1. ScNbCo2Sb2 [Pmn21], (010) surface, 8.4 Å film: hybrid DFT (HSE06) mean nearest-neighbour distance 2.447 Å, height difference between the highest and lowest nuclei in the film 6.681 Å, smallest interatomic separation 2.259 Å
2. WIr2Ga (110) surface [P4/mmm, no. 123], 10.0-Å-thick slab: DFT (r2SCAN) mean nearest-neighbour distance 2.592 Å, height difference between the highest and lowest nuclei in the film 8.863 Å, smallest interatomic separation 2.487 Å
3. Ta4Rh5, (100) film, about 8 Å thick ({110} on the underlying cubic axes), with Co for the outermost Rh: DFT (PBEsol) mean nearest-neighbour distance 2.492 Å, thickness between the outermost atoms 7.009 Å, substituent–host NN distance in the slab 2.427 Å
4. La3NiSi3 [Imm2], (010) surface, 8.7 Å film: DFT (r2SCAN) mean nearest-neighbour distance 2.633 Å, height difference between the highest and lowest nuclei in the film 6.969 Å, smallest interatomic separation 2.250 Å
5. MnP-type PdSi [Pnma], (110) surface, 4.4 Å film: DFT (r2SCAN) mean nearest-neighbour distance 2.350 Å, height difference between the highest and lowest nuclei in the film 2.826 Å, smallest interatomic separation 2.323 Å
6. Sc2Al3Ge2 (100) surface [C2/m, no. 12], 4.8-Å-thick slab: DFT (r2SCAN) mean nearest-neighbour distance 2.702 Å, height difference between the highest and lowest nuclei in the film 3.473 Å, smallest interatomic separation 2.649 Å
7. PrCu2Si2 [I4/mmm], (100) surface, 6.0 Å film: DFT (PBEsol) mean nearest-neighbour distance 2.482 Å, height difference between the highest and lowest nuclei in the film 4.168 Å, smallest interatomic separation 2.326 Å
8. Cd2SSe (100) surface [Pmmn, no. 59], 5.8-Å-thick slab: DFT (r2SCAN) mean nearest-neighbour distance 2.689 Å, height difference between the highest and lowest nuclei in the film 4.003 Å, smallest interatomic separation 2.628 Å
9. K2LiGaAs2 [Cmce], (110) surface, 4.8 Å film: hybrid DFT (HSE06) mean nearest-neighbour distance 2.692 Å, height difference between the highest and lowest nuclei in the film 4.367 Å, smallest interatomic separation 2.318 Å
10. potassium metaniobate (11-20) surface [R-3, no. 148], 10.9-Å-thick slab: DFT (r2SCAN) mean nearest-neighbour distance 2.049 Å, height difference between the highest and lowest nuclei in the film 10.67 Å, smallest interatomic separation 1.773 Å
11. BaFeP (100) surface [P4/nmm, no. 129], 11.4-Å-thick slab: DFT (PBEsol) mean nearest-neighbour distance 2.461 Å, height difference between the highest and lowest nuclei in the film 10.24 Å, smallest interatomic separation 2.136 Å
12. TiV6Mo5, (010) film, about 13 Å thick ({110} on the underlying cubic axes), with Mn for the outermost V: DFT (PBEsol) mean nearest-neighbour distance 2.526 Å, thickness between the outermost atoms 10.56 Å, substituent–host NN distance in the slab 2.412 Å
13. BaPd2Au [R-3m], (10-10) surface, 5.3 Å film: DFT (r2SCAN) mean nearest-neighbour distance 2.795 Å, height difference between the highest and lowest nuclei in the film 4.381 Å, smallest interatomic separation 2.697 Å
14. Sc3Ga2N5, thin (001)-oriented layer, thickness ≈ 8 Å, indexed as {110} in the underlying cubic cell, As substituted for the outermost N: DFT (PBEsol) mean nearest-neighbour distance 2.221 Å, thickness between the outermost atoms 8.391 Å, substituent–host NN distance in the slab 2.522 Å
15. CsCl-type CaHg (110) surface, 7.9-Å-thick slab: DFT (r2SCAN) mean nearest-neighbour distance 3.206 Å, height difference between the highest and lowest nuclei in the film 5.291 Å, smallest interatomic separation 3.165 Å
16. Sc3NiZn2 (010) surface [Cmmm, no. 65], 20.6-Å-thick slab: DFT (r2SCAN) mean nearest-neighbour distance 2.749 Å, height difference between the highest and lowest nuclei in the film 18.29 Å, smallest interatomic separation 2.596 Å
17. Zr8Bi (001) surface [I4/mmm, no. 139], 4.2-Å-thick slab: DFT (r2SCAN) mean nearest-neighbour distance 2.991 Å, height difference between the highest and lowest nuclei in the film 2.894 Å, smallest interatomic separation 2.931 Å
18. GaAlS2Se (010) surface [Cm, no. 8], 7.5-Å-thick slab: hybrid DFT (HSE06) mean nearest-neighbour distance 2.250 Å, height difference between the highest and lowest nuclei in the film 6.837 Å, smallest interatomic separation 2.165 Å
19. Co2Hf3Si4 (110) surface [C2/m, no. 12], 7.1-Å-thick slab: DFT (r2SCAN) mean nearest-neighbour distance 2.347 Å, height difference between the highest and lowest nuclei in the film 5.858 Å, smallest interatomic separation 2.161 Å
20. Pt3Si (110) surface [C2/m, no. 12], 9.1-Å-thick slab: DFT (r2SCAN) mean nearest-neighbour distance 2.367 Å, height difference between the highest and lowest nuclei in the film 7.174 Å, smallest interatomic separation 2.336 Å
21. Co2Ni [I4/mmm], (100) surface, 6.1 Å film: DFT (r2SCAN) mean nearest-neighbour distance 2.363 Å, height difference between the highest and lowest nuclei in the film 4.768 Å, smallest interatomic separation 2.326 Å
22. RuCo2GeSi2 (110) surface [P4mm, no. 99], 4.1-Å-thick slab: DFT (PBEsol) mean nearest-neighbour distance 2.375 Å, height difference between the highest and lowest nuclei in the film 2.281 Å, smallest interatomic separation 2.325 Å
23. Hg3SeTe2 (100) surface [I-4m2, no. 119], 9.1-Å-thick slab: DFT (PBEsol) mean nearest-neighbour distance 2.693 Å, height difference between the highest and lowest nuclei in the film 7.346 Å, smallest interatomic separation 2.593 Å
24. Ti5Ru [P4/mmm], (110) surface, 4.3 Å film: DFT (r2SCAN) mean nearest-neighbour distance 2.550 Å, height difference between the highest and lowest nuclei in the film 2.035 Å, smallest interatomic separation 2.484 Å